Calculated properties

Na2PtAs2 (#63) by PET-OMat-S (machine-learned potential) => maximum zone-centre phonon frequency ω_max of the modelled cell 244.8 cm^-1
zinc-blende CdO by PBE => maximum zone-centre phonon frequency ω_max of the modelled cell 436.6 cm^-1
SnGeSi2O8 (#71) by rigid-ion Morse (force field) => maximum zone-centre phonon frequency ω_max of the modelled cell 1022 cm^-1, mixing energy relative to GeSiO4 and SnSiO4 in the Cmmm structure 23.30 meV/atom
AlGa3N4 (#221) by PBEsol => maximum zone-centre phonon frequency ω_max of the modelled cell 603.0 cm^-1, mixing energy relative to AlN and GaN in the Fm-3m structure 25.22 meV/atom
SnGeO4 (#65) by PBEsol => maximum zone-centre phonon frequency ω_max of the modelled cell 773.3 cm^-1
Sc2Al2SiO8 (Cm) by SevenNet-0 (machine-learned potential) => maximum zone-centre phonon frequency ω_max of the modelled cell 861.6 cm^-1
AuReO4 (#88) by MACE-MPA-0 (machine-learned potential) => maximum zone-centre phonon frequency ω_max of the modelled cell 908.4 cm^-1
SrPbRuFeO6 (#216) by MACE-MPA-0 (machine-learned potential) => maximum zone-centre phonon frequency ω_max of the modelled cell 696.0 cm^-1
K3S2O (#143) by PBE => maximum zone-centre phonon frequency ω_max of the modelled cell 680.8 cm^-1
Ta3Nb2VN6 (#143) by MACE-MPA-0 (machine-learned potential) => maximum zone-centre phonon frequency ω_max of the modelled cell 600.5 cm^-1, mixing energy relative to TaVN2 and TaNbN2 in the P-6 structure 11.98 meV/atom
HfSe3, sheet by r2SCAN => maximum zone-centre phonon frequency ω_max of the modelled cell 298.8 cm^-1
Li2ZnCdP2 (P-4m2) by PBE => maximum zone-centre phonon frequency ω_max of the modelled cell 367.1 cm^-1, mixing energy relative to LiZnP and LiCdP in the F-43m structure 10.16 meV/atom